Computed values

compound & symmetry & case & method & remark & result & lab value \\
\hline
SnGe2SeS2 & Cm & - & MACE-MPA-0 (machine-learned potential) & - & atomic volume 23.3 Å^3/atom & - \\
Zn2TiSnO6 & R3 & - & SevenNet-l3i5+D3(BJ) (machine-learned potential) & - & E_f -1.99 eV per atom & - \\
NaHSe & I4mm & - & HSE & - & computed minimum direct energy gap 3.116 eV & - \\
HgMgTe2 & P3m1 & - & r2SCAN+SOC & doubtful: it includes the strain energy of another functional's geometry & E_f -0.63 eV per atom & - \\
WLuN3 & P2_1/m & - & GGA-PBEsol & doubtful & ε(0) 20.3 & - \\
SrMgAg2In2 & P-3m1 & +4.5% shear strain between [1-100] and [0001] & r²SCAN & - & density of states N(E) averaged over approximately E_F ± 0.2 eV 0.395 states/eV per atom; E_strained − E_unstrained 2.644 meV per atom; shear stress 0.787 GPa & - \\
Zn2MgF6 & P-31m & P = 8 GPa & GGA-PBEsol & without LO-TO splitting & maximum zone-center phonon frequency (no LO-TO splitting) 518 cm⁻¹ & - \\
AgRuCo & I4mm & - & PET-OMat-S (machine-learned potential) & - & second-order elastic constant C44 78.23 GPa; ν_H 0.287; longitudinal wave velocity of the polycrystalline aggregate 4.728 km/s; shear sound speed (polycrystalline) 2.582 km/s; Θ_D (elastic) 354.6 K & - \\
InPt2Sc & I-4m2 & - & MACE-MPA-0 (machine-learned potential) & without LO-TO splitting & maximum zone-center phonon frequency (no LO-TO splitting) 222 cm⁻¹ & - \\
AuRbC2 & P4/mmm & -3% [001] uniaxial strain & HSE & - & computed energy band gap 2.69 eV & - \\
TaPt2 & I4/mmm & - & r2SCAN-L & - & density of states N(E) averaged over approximately E_F ± 0.2 eV 0.407 states/eV per atom; average electron speed at the Fermi level 5.199 10⁵ m/s & - \\
RuYKH6 & F-43m & - & N12 & without LO-TO splitting & maximum zone-center phonon frequency (no LO-TO splitting) 1813 cm⁻¹ & - \\
cubic BAs & F-43m & shear strain of +3.6% between the [110] and [001] directions & r²SCAN & - & mean NN distance 2.050 Å; minimum first-shell coordination distance d_min of As 2.050 Å; maximum first-shell bond length around arsenic 2.097 Å & - \\
LiCs2OCl & P4/mmm & - & HSE & - & computed minimum direct energy gap 3.473 eV & - \\
Au4LaCa & Imm2 & - & r²SCAN & - & E_f -0.83 eV per atom & - \\
In4TlI4Br & Immm & - & HSE & - & E_f -0.65 eV per atom & - \\
CdSnSe2 & P4/mmm & - & PBEsol+D3(BJ) & - & lowest zone-centre optic mode frequency (negative when imaginary) 41.39 cm⁻¹ & - \\
InYS3 & Cmc2_1 & - & r2SCAN+D3(BJ)-ATM+SOC & - & atomic volume 25.9 Å^3/atom & - \\
AlNiFeTi & F-43m & (001)-plane biaxial strain: +1.5% & DFT-LDA & - & density of states N(E) averaged over approximately E_F ± 0.2 eV 0.772 states/eV per atom; average electron speed at the Fermi level 2.841 10⁵ m/s; largest atomic spin magnetic moment 0.000 μ_B; E_strained − E_unstrained 2.735 meV per atom; mean biaxial stress (tension positive) 2.864 GPa; spin polarization around the Fermi energy 0.52 % & - \\
WZnO4 & P2/c & -1.2% [001] uniaxial strain & GGA-PBEsol & without LO-TO splitting & maximum zone-center phonon frequency (no LO-TO splitting) 881 cm⁻¹ & unstrained WZnO4 (wolframite, P2/c): highest zone-centre phonon = 906.9 cm⁻¹ (298 K, highest Raman-active mode, Ag; infrared modes not listed, Raman spectroscopy) \\
Ta10ZrV & C2/m & - & PET-OMat-S (machine-learned potential) & - & atomic volume 18.2 Å^3/atom & - \\
TiPtZnIn & F-43m & on the lattice of TiNiZnIn & GGA-PBEsol & - & average electron speed at the Fermi level 3.538 10⁵ m/s; direction-averaged Drude plasma frequency 4.247 eV; direction-averaged ρλ 12.76 10⁻¹⁶ Ω m² & - \\
W2Ti & I4/mmm & - & EAM (force field) & - & structural energy difference relative to the P-3m1 form 24.14 meV per atom & - \\
HfAuIn & F-43m & - & rSCAN & - & hole effective mass (harmonic mean over directions) 0.518 m_0 & - \\